Computed values

1. trigonal C₂Cu₂N₂SSe (space group P3m1), SL with (m, n) = (1, 1): rSCAN calculated band gap 2.0 eV
2. AgAuIn2 (space group Pmc21), 1 + 1 superlattice: DFT-PBEsol calculated band gap 0.0 eV